Q: What does PBEsol on r2SCAN+rVV10 geometries give for a free-standing (011) slab of polar orthorhombic (Pca21) HfO2 with 8 cation layers (P ∥ c, 2 H2O(ads) per face, 37 Å² cell) (remark: not checked against measurements)?
A: The energy of the parent bulk crystal relative to the bulk monoclinic (P21/c) phase is 60.0 meV per cation.

Task: estimate the r2SCAN on r2SCAN+rVV10 geometries result for a free-standing (110) film of 6 cation layers cut from tetragonal (P42/nmc) ZrO2 (indexed on a 3.6 × 3.6 × 5.2 Å cell, with 1 H2O taken up on each face per 26 Å² cell) (remark: not checked against measurements).
Answer: energy of the parent bulk crystal relative to the bulk monoclinic (P21/c) phase 79.8 meV per cation

Q: What does PBEsol on r2SCAN+rVV10 geometries give for a vacuum-separated Hf0.5Zr0.5O2 (110) slab containing 3 cation planes and constructed from the tetragonal structure (space group P42/nmc) (indexing cell: 3.6 × 3.6 × 5.2 Å, cation order: alternating Hf/Zr planes, adsorbates: none) (remark: not checked against measurements)?
A: The energy of the parent bulk crystal relative to the bulk monoclinic (P21/c) phase is 106.6 meV per cation.